Simulation summary

| crystal | space group | case | method | remark | result |
|---|---|---|---|---|---|
| vacancy of In beside an adatom of H in free-standing monolayer InSe | - | - | r²SCAN+rVV10 with spin–orbit coupling | one charge is never the lowest in HSE06 (negative U); a lower state was found; such values missed their lab check | (+1/+2) level relative to the valence band maximum -0.10 eV; (+1/+2) level's depth below the conduction band minimum 2.15 eV; (+2/+1) charge transition level relative to the vacuum level -6.34 eV |
| amorphous Ga-Zn oxide (Ga:Zn = 5:1) | - | O atom (bonded to 1 Ga and 2 Zn; 2.28 Å from the defect) at interstitial H (charge -1; as a hydroxyl; nearest metals Ga at 2.4 Å, Ga at 2.5 Å, Ga at 2.5 Å, Ga at 2.7 Å and Ga at 2.9 Å) | r2SCAN meta-GGA | not checked against measurements; a learned potential made the glass; metals trap two of the electrons; includes a lasting rearrangement of the glass; without the cell's charged background, about 0.2 eV higher per unit of positive charge; with the core hole its sign may differ | O 1s XPS binding energy shift (initial-state approximation) referenced to the mean of all O sites in the defect-free film -0.58 eV; initial-state O 1s core-level binding energy shift relative to the same atom in the defect-free structure -0.16 eV |
| Ru(0001), with a quarter layer of O in hcp hollows (2×2) | - | recoil ejection of O from the surface, kick 25° from the outward normal at a random open azimuth to the O atom, which has 3 O-Ru bonds to the surface and is outermost, 1.01 nm² cell at 0 K | PBEsol on r²SCAN geometries | the same calculation in r2SCAN missed its lab check on differences between elements' cohesive energies | unrelaxed binding energy of O (cost of removal as a neutral atom, all atoms fixed) 6.68 eV |
| an O vacancy near the interface of amorphous SiO2 on monolayer MoS2 | - | 8.0 Å into the amorphous SiO2 from interface 1, total charge 0, reaction: Si-Si + H2O → Si-OH + H-Si | HISS | one path at one site in one model; may include a change elsewhere in the stack; not checked against measurements | forward energy barrier 1.00 eV; reverse energy barrier 3.32 eV; reaction energy ΔE_r (E_FS − E_IS) -2.31 eV |
| zinc-blende GaP | - | H interstitial (Hᵢ), N↑ − N↓ equivalent to 0 μB at q = +1 and 1 μB at q = 0, higher-lying local minimum at q = 0 | HSE06 hybrid DFT | one charge is never the lowest (negative U); such values missed their lab check | PL FWHM (0 K, electron capture, initial charge +1) 0.10 eV; spectral width of the emission at T = 0 K (h⁺ capture, initial q = 0) 0.24 eV |
| cluster of 2 Ir atoms on W(110) precovered with 0.5 ML of O at threefold sites in a (2×1) pattern | - | lowest-energy motif found, surface reactions not excluded | GGA-PBEsol | the same calculation in r2SCAN+rVV10 missed its lab check; it reacts with the surface, and a lower structure may well be missing | −E_form per atom of the adsorbed cluster, relative to isolated adatoms (positive = stable) 0.07 eV; excess energy per atom relative to the bulk metal 0.76 eV |
| bare monoclinic HfO2(-111) | - | surface O atom (bonded to 3 Hf, and to Ta of the adsorbate; 1.0 Å below the adsorbate-free surface's top heavy atom; one of 2 alike) beside reacted TaF5 (split into F4Ta (on Hf and O) and F (on Hf)), coverage 0.76 per nm² | PBEsol ΔSCF on r²SCAN+rVV10 geometries | its lab check passed, but had no case like this; other products may be lower | O 1s core ionization energy (relative to the vacuum level of the surface with no adsorbate, calibrated using one experimental peak) 535.69 eV; oxygen 1s core-electron binding energy shift (ΔCEBE) from the same level in the substrate 0.04 eV |
| tetragonal Al₃Nb | I4/mmm | boron trapped by the niobium vacancy, B coordination: 4 Al + 1 Nb | r2SCAN meta-GGA | - | QTAIM atomic charge q(B) -2.80 e; B Bader volume 21.5 Å3 |